Simulation summary

We ran r2SCAN on vacancy-trapped phosphorus in elemental ruthenium (P63/mmc) (equilibrium vacancies, 1 bar PH3 + 1 bar H2, compound formation excluded) (remark: not checked against measurements; beyond the dilute limit, so only a formal value) and found that its log10 of the phosphorus solubility (atoms per host atom) at 100 °C is -1.7, its log10 of the phosphorus solubility (atoms per host atom) at 400 °C is 0.0 and its log10 of the phosphorus solubility (atoms per host atom) at 800 °C is 0.9.